DFT results

Calculations on Pb7F12Cl2 (space group P-6, hexagonal) with DD-RSH-CAM yield a calculated widest DOS gap near the Fermi level E_F of 6.622 eV and a calculated energy separation between the highest filled and lowest empty states of 6.622 eV.

With GGA-PBEsol, we obtain for Y4ZnAl3 (space group P4/mmm) a second-order elastic constant C33 of 78.75 GPa, a second-order elastic constant C44 of 67.17 GPa and a ν_VRH of 0.282.